DFT results

| compound | symmetry | system | theory | remark | result |
|---|---|---|---|---|---|
| Sm3AgN | #221 | - | r2SCAN meta-GGA | - | volume 23.6 Å³ per atom |
| Zr$_3$NiP$_2$ | Pnma, orthorhombic | - | r2SCAN meta-GGA | - | energy of formation -1.24 eV per atom |
| W$_8$Cr | R$\bar{3}$, rhombohedral | - | r2SCAN meta-GGA | - | bulk modulus 313 GPa |
| ferropseudobrookite (iron dititanate) | - | (110) slab | r2SCAN+U | with the H2O split | adsorption energy of H2O on a metal or metalloid ion -1.04 eV; adsorption energy of H2O on a metal or metalloid ion less that of NH3 0.04 eV |
| InGe$_2$SbTe$_5$ | P3m1, trigonal | - | r2SCAN+rVV10 | - | volume 29.8 Å³ per atom |
| BiN (bismuth nitride) | Fm$\bar{3}$m, cubic | - | r2SCAN meta-GGA | - | net moment 0.00 μB per atom |
| CsHgBr2Cl | P4/mmm | - | r2SCAN+rVV10 | - | energy of formation -1.27 eV per atom |
| CsHg$_4$Ga$_5$Se$_{12}$(011) | P1, triclinic | - | r2SCAN+rVV10 | - | surface energy 0.47 J/m² |